Q: What does r2SCAN+rVV10, against HSE06's band edges give for interstitial hydrogen (H$_{\mathrm{i}}$) in orthorhombic Ga$_{2}$BaSb$_{2}$ (Pnma)?
A: The formation energy of H_i⁺ at the VBM is 1.06 eV.

Q: What does r2SCAN+rVV10, against HSE06's band edges give for interstitial H in Tl5Nb2S4Cl9 (Immm)?
A: The formation energy of H_i⁺ at the VBM is 0.53 eV.

Task: estimate the r2SCAN, against HSE06's band edges result for interstitial hydrogen (H$_{\mathrm{i}}$) in cubic ordered Mg$_{0.25}$Cd$_{0.75}$O (P$\bar{4}$3m).
Answer: formation energy of H_i⁺ at the VBM -1.38 eV

Q: What does r2SCAN+rVV10, against HSE06's band edges give for interstitial H in Sb2AsS2 (C2/m)?
A: The formation energy of H_i⁺ at the VBM is 0.94 eV.

Task: estimate the r2SCAN+rVV10, against HSE06's band edges result for interstitial hydrogen (H$_{\mathrm{i}}$) in chalcopyrite SnCdSb$_{2}$.
Answer: formation energy of H_i⁺ at the VBM 1.36 eV

Task: estimate the r2SCAN, against HSE06's band edges result for interstitial hydrogen (H$_{\mathrm{i}}$) in orthorhombic BeGeN$_{2}$ (Pna2$_{1}$).
Answer: formation energy of H_i⁺ at the VBM -0.28 eV

Task: estimate the r2SCAN, against HSE06's band edges result for interstitial hydrogen (H$_{\mathrm{i}}$) in orthorhombic PtRb$_{2}$As$_{2}$ (Cmcm).
Answer: formation energy of H_i⁺ at the VBM 0.45 eV

Task: estimate the r2SCAN+rVV10, against HSE06's band edges result for interstitial hydrogen (H$_{\mathrm{i}}$) in monoclinic RhSbAs (P2$_{1}$/c).
Answer: formation energy of H_i⁺ at the VBM 1.18 eV

Q: What does r2SCAN, against HSE06's band edges give for interstitial hydrogen (H$_{\mathrm{i}}$) in rock-salt ZnO (Fm$\bar{3}$m)?
A: The formation energy of H_i⁺ at the VBM is -0.49 eV.

Q: What does r2SCAN, against HSE06's band edges give for interstitial hydrogen (H$_{\mathrm{i}}$) in cubic CdSe (F$\bar{4}$3m)?
A: The formation energy of H_i⁺ at the VBM is 0.63 eV.

Q: What does r2SCAN+rVV10, against HSE06's band edges give for interstitial hydrogen (H$_{\mathrm{i}}$) in monoclinic ordered Sn$_{0.5}$Ge$_{0.5}$Te (Pm)?
A: The formation energy of H_i⁺ at the VBM is 1.52 eV.

Q: What does r2SCAN+rVV10, against HSE06's band edges give for interstitial H in NaLi2LaBi2 (P-3m1)?
A: The formation energy of H_i⁺ at the VBM is 1.61 eV.